Computed values

Task: estimate the HSE06 hybrid DFT result for BaSrAlRuO6 [F-43m].
Answer: net spin moment 0.00 μB/atom

Task: estimate the r2SCAN with spin-orbit coupling result for Sn4TeS3 [Pm-3m].
Answer: minimum absolute energy difference ΔE between a Weyl/Dirac point and EF calculated with r²SCAN 0.04 eV and r2SCAN Weyl node separation Δk for the nodes nearest EF 0.00 Å⁻¹

Task: estimate the HSE06 hybrid DFT result for orthorhombic Ba5Ti2Re2O13 [Cmcm].
Answer: enthalpy of formation -2.70 eV per atom

Q: What does r2SCAN meta-GGA give for tetragonal MnPt4Ag [P4/mmm]?
A: The largest site-resolved magnetic moment is 4.05 μ_B, the saturation magnetisation μ_0M_s is 0.60 T, the unsigned degree of spin polarisation at EF is 1 % and the energetic preference for ferromagnetism over the lowest-lying alternative ordering is 5 meV per magnetic atom.

Task: estimate the HSE06 hybrid DFT result for trigonal TlZr3F13 [P-3m1].
Answer: theoretical smallest direct gap 5.99 eV

Q: What does r2SCAN meta-GGA give for orthorhombic MnCo2CuAl4 [Cmmm]?
A: The spin-spiral energy gain over the lowest collinear state is 0.0 meV per magnetic atom, the magnitude of the spin-spiral wave vector q is 0 ° per nm, the departure from collinearity between the closest mutually rotated neighbouring moments in the spiral is 0.00 degrees and the proportion of the spin-twist energy penalty cancelled by competing interactions is 15 %.

Task: estimate the r2SCAN+rVV10 result for orthorhombic MgAl2TeSe3 [Pnma].
Answer: enthalpy of formation -1.00 eV per atom

Task: estimate the r2SCAN meta-GGA result for monoclinic Co2Ni3In [P2_1/m].
Answer: V/N 12.4 A^3/atom

Task: estimate the r2SCAN meta-GGA result for cubic VCoRuSi [F-43m].
Answer: net spin moment 0.50 μB/atom

Task: estimate the r2SCAN meta-GGA result for tetragonal Li3Co5Pt8 [P4/mmm].
Answer: enthalpy of formation -0.29 eV per atom

Q: What does r2SCAN+rVV10 give for Ag2Ta2Se5 [P21/c]?
A: The V/N is 22.2 A^3/atom.

Q: What does HSE06 hybrid DFT give for triclinic K23Zr12ClO36 [P1]?
A: The enthalpy of formation is -2.50 eV per atom.

Q: What does r2SCAN meta-GGA give for cubic Nb6BiSb [F4_132]?
A: The enthalpy of formation is -0.21 eV per atom.

Task: estimate the r2SCAN meta-GGA result for the (041) surface of Lu2NiIn2Sn4 [Cmmm] (no spin).
Answer: work function 3.91 eV

Task: estimate the r2SCAN+rVV10 result for rhombohedral Cr3TeSe2 (01-18) [R-3m].
Answer: work function 4.23 eV

Task: estimate the HSE06 hybrid DFT result for triclinic Ca4HfSi4O14·5H2O [P1].
Answer: theoretical smallest direct gap 5.85 eV